Calculated properties

Pb3Si5 (Pmm2), +0.5% uniaxial strain along [100] by r²SCAN → maximum distance from Si to its first-shell neighbors 2.665 Å, mean lateral strain ε$_{lat}$ -0.145 %
monoclinic ordered Sn$_{0.5}$Si$_{0.5}$O$_{2}$ (C2), -1% [001] uniaxial strain by GGA-PBE → maximum distance from Si to its first-shell neighbors 1.642 Å, mean lateral strain ε$_{lat}$ 0.117 %
orthorhombic In1 La1 Pt1 Si2 (Pmm2), +2% [100] uniaxial strain by GGA-PBE → maximum distance from Si to its first-shell neighbors 2.711 Å, mean lateral strain ε$_{lat}$ -0.727 %
SiGe (Ama2) by GGA-PBEsol → maximum distance from Si to its first-shell neighbors 2.426 Å